YPd2Al3 (P6/mmm), +3% biaxial strain in the (10-10) plane
functional: PBEsol
density of states within about 0.2 eV of the Fermi level: 0.412 states/eV per atom
energy relative to the unstrained cell: 23.13 meV/atom
mean in-plane stress, positive in tension: 6.868 GPa

Ga4AlP4As (I-4m2)
functional: HSE06
lowest optical phonon at the zone centre (negative if imaginary): 74.65 cm⁻¹

ordered Ba₁.₅Sr₀.₅Ag₂S₃ (Cm), with the lattice vectors of Ba₃SrAg₄Se₆
functional: PBEsol
lowest optical phonon at the zone centre (negative if imaginary): 25.80 cm⁻¹

Cd₂ZnSe₂Te (I-4m2)
functional: GW (G₀W₀@r²SCAN)
calculated band gap: 1.5 eV